Calculated properties

compound	system	functional	remark	result
InAs (F-43m) with Si on 1.56% of the As sites (2.8×10²⁰ cm⁻³)	periodic array of neutral dopants, at the undoped r2SCAN+rVV10 lattice, no spin-orbit coupling	LAK on r2SCAN geometries	not checked against measurements	shift of the valence band edge on doping (aligned at the host's cores) 0.063 eV; spectral weight kept by the valence band edge 93 %; share of the valence band edge on Si 3.3 %; shift of the conduction band edge on doping (aligned at the host's cores) 0.046 eV; spectral weight kept by the conduction band edge 99 %; share of the conduction band edge on Si 0.5 %
Al/Ir-terminated IrAl(110) with adsorbed HCN	-	RPBE//rev-vdW-DF2	the same calculation in rev-vdW-DF2 missed its lab check	adsorption energy (negative if bound) -0.50 eV; formation energy (against CH4(g), NH3(g) and H2(g)) 2.70 eV
Si-substituted Pbca Hf0.5Zr0.5O2 (antipolar orthorhombic), Si/(all cations) = 6.25%	epitaxially strained to the (001) plane of the polar phase at +2% biaxial strain, in its own lowest-energy orientation, single Hf15Zr15Si2O64 SQS	PBEsol	not checked against measurements	shortest edge of the pseudocubic cell 4.910 Å; middle edge of the pseudocubic cell 5.118 Å; longest edge of the pseudocubic cell 5.388 Å
amorphous In-Ga-Zn-O (In:Ga:Zn = 1:3:2)	12 In atoms, undefected host, quenched structure no. 4	r²SCAN	such values missed their lab check, which had only other elements; a learned potential made the glass	mean size of the quadrupole coupling C_Q of ¹¹⁵In (over all) 201 MHz; mean size of the quadrupole coupling C_Q of ¹¹⁵In (over the 7 bonded to 5 O) 199 MHz; mean size of the quadrupole coupling C_Q of ¹¹⁵In (over the 5 bonded to 6 O) 203 MHz
single gas-phase pair of neutral Mo and W atoms	lowest electronic state found, relative to the separated-atom limit	scalar-relativistic MP2	not checked against measurements; lacks spin-orbit coupling, which matters here; less sure, as one determinant describes the pair poorly	interaction energy (1.2 Å apart) 71.62 eV; interaction energy (1.3 Å apart) 38.96 eV; interaction energy (2 Å apart) -5.073 eV
intermediate in the aqueous cleavage of the Ge-Si bond of GeH3-SiH3 (a cluster model of SiGe) by water	3 further explicit waters, in pure water, direct path with no adduct; at this point: with the bond broken and a new group on the center	B3LYP-D4/C-PCM	-	Ge-Si distance (bond to the leaving group) 4.292 Å; Ge-O distance (new bond) 1.895 Å; angle between the new bond and the bond to the leaving group 80 degrees
amorphous Ga-Zn oxide (Ga:Zn = 2:1)	O atom (bonded to 2 Ga and 1 Zn at 1.80 to 2.03 Å), defect-free, quenched sample 2	r2SCAN with semicore states	such values missed their lab check; a learned potential made the glass	quadrupole coupling C_Q of ¹⁷O 3.85 MHz
amorphous InGaZnO4 of low density (5.24 g/cm³)	In atom (bonded to 5 O; 3.74 Å from the defect) at an O vacancy holding one H (charge -1; as H on metal; the missing O was bonded to 2 In, 1 Ga and 1 Zn; nearest metals Zn at 1.8 Å, Ga at 1.9 Å, In at 2.0 Å, In at 2.6 Å and In at 3.8 Å)	LAK on r2SCAN geometries	such values missed their lab check, which had only other elements; a learned potential made the glass; it may ionize in a larger cell; metals trap two of the electrons, and in HSE06 such forms are almost never as stable as charge +1	quadrupole coupling C_Q of ¹¹⁵In 204 MHz
single gas-phase pair of neutral Si and Ru atoms	lowest-energy spin-unrestricted solution found	scalar-relativistic CCSD(T)	unlike r2SCAN's	net number of unpaired spins (0.5 Å apart) 0.00; net number of unpaired spins (1.5 Å apart) 0.00
hydroxylated (-111) face of monoclinic-phase HfO2 with singly coordinated OH at 2.3 nm⁻² and bridging OH at 2.3 nm⁻²	band of the skeletal bend at Hf bonded to seven O (mixed with the Mo-C stretch of C bonded to Mo and O; one mode per cell) at the reacting site after the step Mo(CO)6 → Mo(CO)5* + CO, A_cell = 1.3 nm²	r2SCAN+rVV10	such values missed their lab check in r2SCAN+rVV10; the product may have lower forms	harmonic wavenumber 463 cm-1; harmonic wavenumber with D in place of H 463 cm-1
2H-MoS2 (P63/mmc) with P on 2.08% of the S sites (7.7×10²⁰ cm⁻³)	bulk layered crystal, periodic array of neutral dopants, at the undoped r2SCAN+rVV10 lattice, no spin-orbit coupling	TASK on r2SCAN+rVV10 geometries	not checked against measurements	band velocity relative to the undoped band's (corrected for the array's band folding, at the Fermi surface) 0.96; spectral weight kept by the unfolded band (at the Fermi surface) 81 %; share of the band on P (at the Fermi surface) 6.7 %; share of the band on the replaced atom before doping (at the Fermi surface) 0.7 %
subsurface interstitial B under the Si-terminated CoSi2(111) surface	2.0 B atoms/nm², most stable site up to 2.58 Å deep	BEEF-vdW on rescaled rev-vdW-DF2 geometries	the same calculation in rev-vdW-DF2 missed its lab check on pure metals; the thin clean slab is slightly more stable with its upper planes slid; metastable, as a structure with a displaced host atom lies over 1 eV lower	absorption energy (B taken from gaseous BH3 minus 3/2 H2, negative if exothermic) 1.03 eV; energy relative to B on the surface 0.98 eV
outward H diffusion at Al3Ta(110) (Al-terminated)	adsorbed hydrogen at 10.0 atoms per nm² (7 per cell), only the most loosely bound atom below the surface, moving from its most favorable site between 2.15 and 5 Å deep to the most favorable one at most 2.15 Å deep	r2SCAN+rVV10 on rescaled rev-vdW-DF2 geometries	not checked against measurements; a lower route may have been missed	overall barrier (without zero-point energy) 1.03 eV
gaseous Hf(OEt)4	name: tetraethoxohafnium	ωB97M-V without VV10//ωB97X-D3(BJ)	not checked against measurements	mean static electronic polarizability 23.8 Å³
surface reaction CHNH2_ads → CHNH_ads + H_ads on single-crystal Pt(111)	-	optB88-vdW//rev-vdW-DF2	the same calculation in rev-vdW-DF2 missed its lab check	activation barrier from the adsorbed reactant 0.99 eV
gaseous niobium pentachloride (NbCl5)	Cl atom (bonded to Nb; Cl-Nb 2.32 Å; one of 2 alike), molecule in isolation	HSE06 ΔSCF on r2SCAN+rVV10 geometries	its lab check passed, but lacked some of these elements	core-level Cl 2p3/2 binding energy (from the vacuum level, calibrated to one measured line) 205.47 eV; core-level Cl 2p3/2 binding-energy shift (relative to Cl bonded to H in gaseous HCl) -1.92 eV